[PBEsol] (0001) alpha-quartz silica surface, 9.1 Å thin film: electron affinity = 4.75 eV [measured: SiO2 (amorphous): electron affinity 0.9 eV (298 K)]
[r2SCAN] rhombohedral cadmium tin arsenide (CdSnAs2) (space group R-3m, #166): density of states within about 0.2 eV of the Fermi level = 0.545 states/eV per atom, mean Fermi velocity = 7.221 10⁵ m/s
[PBEsol] zinc-blende GaP (space group F-43m), (110) surface, 17.3 Å film: mean distance to the nearest neighbour = 2.342 Å, distance between the film's outermost nuclei = 15.81 Å, shortest distance between two atoms = 2.318 Å
[WC] AlB2-type ZrB2 (space group P6/mmm), neutral Zr vacancy, 24-atom cell: density of states within about 0.4 eV of the Fermi level = 0.188 states/eV per atom
[LDA] trigonal ordered In0.25Ga0.75Te0.5Se0.5 (space group P3m1, #156), silicon-for-gallium substitution (Si_Ga) (next to 1 Ga and 3 Te), dopant: Si, 8.33%: calculated gap between filled and empty levels = 0.000 eV
[PBEsol+D3(BJ)] CuI (space group P4/nmm), sheet, 3 layers: electron affinity = 2.99 eV [measured: CuI (F-43m): electron affinity 2.1 eV]
[HSE06] monoclinic S2Se2Te2Zr3 (space group C2, #5): calculated band gap = 0.68 eV
[GFN1-xTB (tight binding)] trigonal MoS2Se2Ti (space group P3m1, #156) (remark: doubtful: it relaxed to a cell whose proportions differ from the given one's by over 8%): density of states within about 0.4 eV of the Fermi level = 0.557 states/eV per atom